Task: estimate the r2SCAN result for calcium magnesium chromium nitride (CaMg$_2$CrN$_4$) in #31.
Answer: frequency of the strongest IR mode 754 cm^-1, integrated intensity of the strongest infrared absorption band 2419 km/mol, total infrared intensity 8956 km/mol and highest polar longitudinal optical phonon frequency 907 cm^-1

Q: What does r2SCAN give for Mg$_2$GaPN$_4$ in #31?
A: The frequency of the strongest IR mode is 783 cm^-1, the integrated intensity of the strongest infrared absorption band is 1414 km/mol, the total infrared intensity is 7828 km/mol and the highest polar longitudinal optical phonon frequency is 1021 cm^-1.

Task: estimate the r2SCAN result for Na3IrH6 in Pnma.
Answer: frequency of the strongest IR mode 1624 cm^-1, integrated intensity of the strongest infrared absorption band 2809 km/mol, total infrared intensity 8270 km/mol and highest polar longitudinal optical phonon frequency 2142 cm^-1

Task: estimate the r2SCAN result for yttrium gold oxide (Y$_3$AuO$_6$) in #2.
Answer: frequency of the strongest IR mode 331 cm^-1, integrated intensity of the strongest infrared absorption band 1396 km/mol, total infrared intensity 7765 km/mol and highest polar longitudinal optical phonon frequency 686 cm^-1

Q: What does r2SCAN give for barium lutetium oxide (Ba$_3$Lu$_4$O$_9$) in #155?
A: The frequency of the strongest IR mode is 250 cm^-1, the integrated intensity of the strongest infrared absorption band is 3333 km/mol, the total infrared intensity is 12256 km/mol and the highest polar longitudinal optical phonon frequency is 690 cm^-1.

Task: estimate the r2SCAN result for TaO(PO$_4$) in #85.
Answer: frequency of the strongest IR mode 1024 cm^-1, integrated intensity of the strongest infrared absorption band 5145 km/mol, total infrared intensity 10063 km/mol and highest polar longitudinal optical phonon frequency 1238 cm^-1

Task: estimate the r2SCAN result for chromium zirconium oxide (Cr$_2$ZrO$_8$) in #31.
Answer: frequency of the strongest IR mode 816 cm^-1, integrated intensity of the strongest infrared absorption band 3405 km/mol, total infrared intensity 16568 km/mol and highest polar longitudinal optical phonon frequency 1090 cm^-1

Q: What does r²SCAN+U and HSE06 give for NiSb2O4 in P42/mbc?
A: The frequency of the strongest IR mode is 577 cm^-1, the integrated intensity of the strongest infrared absorption band is 1371 km/mol, the total infrared intensity is 4845 km/mol and the highest polar longitudinal optical phonon frequency is 720 cm^-1.

Q: What does r2SCAN give for GeO in P212121?
A: The frequency of the strongest IR mode is 443 cm^-1, the integrated intensity of the strongest infrared absorption band is 645 km/mol, the total infrared intensity is 2053 km/mol and the highest polar longitudinal optical phonon frequency is 662 cm^-1.

Task: estimate the r2SCAN result for barium titanium niobium oxide (Ba$_7$Ti$_2$Nb$_4$O$_{21}$) in #166.
Answer: frequency of the strongest IR mode 130 cm^-1, integrated intensity of the strongest infrared absorption band 8393 km/mol, total infrared intensity 45424 km/mol and highest polar longitudinal optical phonon frequency 857 cm^-1

Q: What does r2SCAN give for BaCa(BO$_3$)F in #8?
A: The frequency of the strongest IR mode is 1222 cm^-1, the integrated intensity of the strongest infrared absorption band is 1058 km/mol, the total infrared intensity is 4320 km/mol and the highest polar longitudinal optical phonon frequency is 1324 cm^-1.

Task: estimate the r²SCAN+U+rVV10 and HSE06 result for molybdenum fluoride (MoF$_4$) in #1.
Answer: frequency of the strongest IR mode 425 cm^-1, integrated intensity of the strongest infrared absorption band 403 km/mol, total infrared intensity 1682 km/mol and highest polar longitudinal optical phonon frequency 720 cm^-1